Calculations on tetragonal W4Ta3GeSi13 (I4mm, No. 107) with r²SCAN+rVV10 yield a ΔE vs. competing phases of 43 meV per atom and a D(EF) of 0.17 per eV per atom.

Calculations on tetragonal In3Mg2LiNa2 (P-4m2, No. 115) with DFT (r2SCAN) yield a ΔE vs. competing phases of 60 meV per atom and a D(EF) of 0.18 per eV per atom.

Calculations on rhombohedral AlNb6Ta (R-3m, No. 166) with DFT (r2SCAN) yield a ΔE vs. competing phases of 42 meV per atom and a D(EF) of 1.07 per eV per atom.

With r²SCAN+rVV10, we obtain for monoclinic GeBr2 (P2_1/m, No. 11) a ΔE vs. competing phases of 17 meV per atom.

Calculations on monoclinic Al14Zn3Ta2Si (C2/m, No. 12) with DFT (r2SCAN) yield a ΔE vs. competing phases of 123 meV per atom and a D(EF) of 0.36 per eV per atom.

With DFT (r2SCAN), we obtain for hexagonal Rh4Ru7Li (P-6m2, No. 187) a ΔE vs. competing phases of 29 meV per atom, a cohesive energy (E_coh) of 5.64 eV/atom and a D(EF) of 0.80 per eV per atom.

Calculations on monoclinic Sc17CO6N10 (C2/m, No. 12) with DFT (r2SCAN) yield a ΔE vs. competing phases of 8 meV per atom.

Calculations on hexagonal IrLi4N2 (P6_3/mmc, No. 194) with DFT (r2SCAN) yield a ΔE vs. competing phases of 106 meV per atom and a D(EF) of 0.28 per eV per atom.